Computed values

formula & theory & length of the Si-N bond to the dissociating ligand before dissociation [angstrom] & total WMBO to the leaving ligand & compliance-based force constant of the bond that breaks [N/m] & Bader charge of the leaving ligand in the reactant [e] & electronic dissociation energy to frozen fragments [kJ/mol] \\
\hline
the gas-phase reaction SiEt(NMe2)3 → SiEt(NMe2)2 + NMe2 & PBE0-D3(BJ) & 1.728 & 0.82 & 387 & -0.79 & 401 \\
gas-phase reaction SiMe3(NHtBu) → SiMe3 + NHtBu & PBE0-D3(BJ) & 1.730 & 0.88 & 387 & -0.79 & 423 \\
the gas-phase reaction Si(NMe2)3(NEt2) → Si(NMe2)2(NEt2) + NMe2 & PBE0-D3(BJ) & 1.722 & 0.81 & 410 & -0.79 & 415 \\
gas-phase reaction SiF3(NHiPr) → SiF3 + NHiPr & PBE0-D3(BJ) & 1.667 & 0.92 & 530 & -0.74 & 476 \\
the gas-phase reaction SiMe3(NHEt) → SiMe3 + NHEt & PBE0-D3(BJ) & 1.725 & 0.87 & 394 & -0.79 & 425 \\
gas-phase reaction SiH3(NEt2) → SiH3 + NEt2 & PBE0-D3(BJ) & 1.716 & 0.90 & 422 & -0.77 & 384 \\
gas-phase reaction SiCl3(NEtMe) → SiCl3 + NEtMe & PBE0-D3(BJ) & 1.684 & 0.89 & 468 & -0.73 & 410 \\
gas-phase reaction SiH3(NiPr2) → SiH3 + NiPr2 & PBE0-D3(BJ) & 1.716 & 0.90 & 426 & -0.77 & 383 \\